{"formula": "hydroxylated (1̄11) surface of monoclinic HfO₂ with 2.3 terminal and 2.3 bridging OH groups per nm²", "case": "surface Hf atom (bonded to 6 O, and to Cl of the adsorbate; 1.6 Å below the adsorbate-free surface's top heavy atom; one of 2 alike) beside intact adsorbed NbCl5, surface coverage 0.76 nm⁻²", "xc": "PBEsol ΔSCF on r²SCAN+rVV10 geometries", "remark": "its lab check passed, but had no case like this; a bond of the surface opens; less sure for a transition metal in a compound", "hafnium 4f7/2 core-electron binding energy shift (ΔCEBE) from the same level in the substrate [eV]": 0.16}